With DFT-HSE06, we obtain for the (110) surface of CsAlSe2 [Ama2] (11.0 Å film) (remark: doubtful: the cells may differ in a second way, such as a distortion that only some of them made, so their differences needn't come from the stated change) an ionisation energy of 5.72 eV.
Calculations on an atomically thin sheet of SiTe<sub>2</sub> with HSE12 yield an ionisation energy of 5.86 eV.